compound  symmetry  system  functional  remark  result
monoclinic tungsten trisulphide (WS3)  P21/c, monoclinic  -  PBEsol  -  mean distance from the S site to its first shell of neighbours 2.264 Å
monoclinic C1 Cl3 F3 Si1  C2/m, monoclinic  at a pressure of 3 GPa  HSE06+D3  -  calculated smallest direct gap 7.751 eV
tetragonal Ca1 O6 Sn2 Sr1  P4/mmm, tetragonal  -  MACE-MPA-0 (machine-learned potential)  without LO-TO splitting  highest zone-center phonon 752 cm-1
tetragonal Fe6 Ni7 V1  P4/mmm, tetragonal  -  BEEF-vdW  -  density of states within about 0.4 eV of the Fermi level 0.785 states/eV per atom; spin polarisation near the Fermi level -27.71 %; largest spin moment on one atom 2.579 μB
hexagonal Ni7 Pt1  P-6m2, hexagonal  -  LDA  -  lowest optical phonon at the zone centre (negative if imaginary) 112.9 cm⁻¹
orthorhombic Co1 Ni4 Pd2  Imm2, orthorhombic  -  PBEsol  -  magnetic moment 0.74 μB/atom
pyrite-type palladium difluoride  -  -  PBEsol  -  density of states within about 0.4 eV of the Fermi level 0.717 states/eV per atom
rhombohedral Ag1 La2 O6 Pd1  R-3, rhombohedral  -  r2SCAN  -  formation energy -2.10 eV/atom
trigonal Cr1 Li1 S2  P-3m1, trigonal  -  PBEsol+SOC  not the ground state  calculated band gap 0.42 eV
tetragonal Mo1 N4 Na2 Si1  I-4, tetragonal  biaxially strained by +4.5% in the (001) plane  vdW-DF-C09  -  calculated smallest direct gap 2.340 eV
rhombohedral Ge1 I2 La2  R-3m, rhombohedral  at a pressure of 6 GPa  HSE06  -  calculated smallest direct gap 0.421 eV
tetragonal Au4 Ba3 La1  P4/mmm, tetragonal  -  OFR2  -  density of states within about 0.2 eV of the Fermi level 0.866 states/eV per atom
Cu2TiS2Te  Imm2  -  PBEsol  -  formation energy -0.54 eV/atom
trigonal F6 Li1 Pt1 Rb1  P-31c, trigonal  -  HSE06  doubtful  hole mass (harmonic mean over directions) 7.077 m_e
tetragonal Fe2 N1 Ni1 Pt1  P4/mmm, tetragonal  at a pressure of 15 GPa  PBEsol  -  change in volume -5.250 %
rhombohedral As2 Cr1 Se6  R3, rhombohedral  biaxially strained by +2.4% in the (0001) plane  HSEsol  -  magnetic moment 0.22 μB/atom
hexagonal Fe6 Ge4 Si2 Ti1  P6/mmm, hexagonal  -  r2SCAN  doubtful: this method may have relaxed the cell to another structure than the given one  volume 13.2 Å³/atom
Ti2Cr2AlC3 MAX phase  -  -  PBEsol  -  density of states within about 0.4 eV of the Fermi level 0.557 states/eV per atom; spin polarisation near the Fermi level 19.01 %; largest spin moment on one atom 0.910 μB
tetragonal Al1 Sn3 Y12  P4/mmm, tetragonal  +1.12% [110]/[001] shear strain  TM  -  density of states within about 0.4 eV of the Fermi level 1.317 states/eV per atom
triclinic C22H18O2  P-1, triclinic  at a pressure of 0.5 GPa  HSE06+D3(BJ)  doubtful: the cell isn't fully relaxed  electron effective mass 9.21 m_e
tetragonal Mn3 Si4  I4/mmm, tetragonal  spin-unpolarized  PBEsol  -  density of states within about 0.4 eV of the Fermi level 0.643 states/eV per atom; energy relative to the ferromagnetic start -0.46 meV per Mn atom
orthorhombic Cd1 Te3 Zn2  Cmc21, orthorhombic  -  PBEsol  -  formation energy -0.39 eV/atom
monoclinic C4H3BrN2  P21/c, monoclinic  at a pressure of 3 GPa  r2SCAN+D3(BJ)  -  electron effective mass 2.99 m_e
monoclinic Li1 Lu2 Nb1 O6  P21/c, monoclinic  biaxially strained by +1.6% in the (010) plane  r2SCAN  -  energy relative to the unstrained cell 3.050 meV/atom; mean in-plane stress, positive in tension 2.598 GPa
tetragonal Al1 Ta4 W5  P4/mmm, tetragonal  (100) plane strained biaxially by +2.4%, remaining dimensions unchanged  MACE-MPA-0 (machine-learned potential)  -  energy relative to the unstrained cell 33.43 meV/atom; mean in-plane stress, positive in tension 12.57 GPa
orthorhombic Ga1 In1 Na2 Se4  Amm2, orthorhombic  -  HSE06  -  volume 28.7 Å³/atom
rhombohedral Pd1 Pt3 Se8  R-3m, rhombohedral  in the unit cell of Pt3PdS8  HSE06+D3(BJ)  -  calculated band gap 0.00 eV
cubic O3 Sc1 Ti1  Pm-3m, cubic  -  PET-OMat-S (machine-learned potential)  -  volume 11.4 Å³/atom
cubic Bi1 Ca1 O6 Ra1 Sc1  F-43m, cubic  -  HSE06  doubtful  electron effective mass 0.39 m_e
monoclinic La4 O10 Pb1 Sn1  P2/m, monoclinic  uniaxially strained by +3% along [010]  TASK  -  calculated smallest direct gap 2.079 eV
triclinic C4H10Se  P1, triclinic  biaxially strained by +1% in the (010) plane  rVV10  -  calculated smallest direct gap 3.330 eV
Pd2PtAuZn  Cmcm  -  vdW-DF-C09  -  density of states within about 0.2 eV of the Fermi level 0.602 states/eV per atom